Calculations on ordered TiIrSi0.5Ge0.5 [No. 31] with r²SCAN+D3(BJ) (remark: doubtful: it includes the strain energy of another functional's geometry) yield a ΔH_mix relative to TiIrSi (Pnma) and TiIrGe (Pnma) of 2.388 meV/atom.
Calculations on Ti4Ir4SiGe3 [Pm] with r²SCAN+D3(BJ) (remark: doubtful: it includes the strain energy of another functional's geometry) yield a ΔH_mix relative to TiIrSi (Pnma) and TiIrGe (Pnma) of -2.061 meV/atom.